Computed values

hexagonal LaCmBr3Cl3 (space group P-6, no. 174), -1.5% uniaxial strain along [11-20] / HSE06 hybrid DFT / calculated band gap 5.01 eV
trigonal LaSrNaBr6 (space group P3, no. 143) / r2SCAN meta-GGA / E_form -2.36 eV atom⁻¹
beta-V2Mg2O7, -0.5% uniaxial strain along [010] / DFT (PBEsol) / effective mass of electrons 5.42 m₀
CsBrF6 (space group R-3m) / r2SCAN meta-GGA / c33 35.94 GPa / c44 1.52 GPa / Poisson's ratio (Hill) 0.352 / vL (polycrystal) 2.584 km/s / transverse sound velocity vt of the polycrystalline aggregate 1.234 km/s / θD from elastic constants 156.7 K